Calculated properties

## CuGaO$_2$(01$\bar{1}$2)/Sr$_2$In$_2$O$_5$(100) interface
r2SCAN+rVV10 with HSE06 band edges results
valence offset (film less substrate): -1.09 eV
conduction offset (film less substrate): -0.952 eV

## Fd-3m CoAl2O4(100) on Fd-3m Si(110), fit 3
r2SCAN+rVV10 with HSE06 band edges results
valence offset (film less substrate): -2.34 eV
conduction offset (film less substrate): 1.63 eV

## MgAl$_2$O$_4$(110)/orthorhombic BaTiO$_3$(010) interface, coincidence cell 2
r2SCAN+rVV10 with HSE06 band edges results
valence offset (film less substrate): -0.553 eV
conduction offset (film less substrate): 3.20 eV

## F-43m ZnTe(110) on Immm LiC(011)
r2SCAN+rVV10 with HSE06 band edges results
valence offset (film less substrate): 2.15 eV
conduction offset (film less substrate): -0.462 eV